| Formula | System | Method | Remark | Bader atomic charge q(O) in the electronic ground state [e] | Bader charge of O with the core hole (hole charge included) [e] |
|---|---|---|---|---|---|
| α-cristobalite SiO2(101) with 4.9 single silanols per nm² | surface O atom (bonded to H and Si, and to Mg of the adsorbate; level with the adsorbate-free surface's top heavy atom) beside the adsorbed product of the step O-Mg(C5H5)* + H2O → O-Mg(OH)* + CpH (earlier: MgCp2 binds at O-H and loses Cp as CpH), coverage 0.61 per nm² | r2SCAN on r2SCAN+rVV10 geometries | the product may have lower forms | -1.52 | -1.02 |